Crystal & Case & Method & Theoretical direct band gap [eV] & Mean biaxial stress (tension positive) [GPa] \\
\hline
CoSb2-type IrN2 & -2.25% (100) biaxial strain & HSE06 & 1.826 & -25.31 \\